DFT-PBEsol predicts that Ga5As4Sb (space group R3m) (at 1.5 GPa) (remark: without LO-TO splitting) has a highest phonon wavenumber at q = 0 (without LO–TO splitting) of 270 cm⁻¹.
MS2 predicts that CuAu-ordered copper indium telluride (remark: doubtful: it includes the strain energy of another functional's geometry) has a formation energy from the elements of -0.23 eV atom⁻¹. When CuInTe2 (I-42d) is measured, the formation enthalpy is -107.1 kJ/mol.
DFT-PBEsol gives LuScTa₂O₈ (space group C2, no. 5) a bulk modulus B of 173 GPa.
PET-OMAD-S (machine-learned potential) gives Ta₂CrIr (space group P4/mmm, no. 123) (-3.6% biaxial strain in the (001) plane) a lowest optical phonon frequency at Γ (imaginary shown as negative) of 104.2 cm⁻¹.
r²SCAN+D3(BJ) predicts that Fr3LaF6 (space group I4/m) has a directionally averaged hole effective mass (harmonic mean) of 1.335 m_e.
vdW-DF-cx gives Fe₂Co₃Si (space group P3̄m1, no. 164) a calculated energy gap of 0.00 eV.
r²SCAN+SOC predicts that Ta₂CrFe (space group P4/mmm, no. 123) has a calculated energy gap of 0.00 eV.
DFT (r2SCAN) predicts that Mg₂HgZnTe₃Se (space group Pm, no. 6) has a directionally averaged hole effective mass (harmonic mean) of 0.582 m_e, a maximum zone-centre vibrational frequency of the computational cell of 267.7 cm⁻¹ and a mixing enthalpy with respect to Pmm2 Mg₂HgZnTe₄ and Pmm2 Mg₂HgZnSe₄ of 9.473 meV/atom.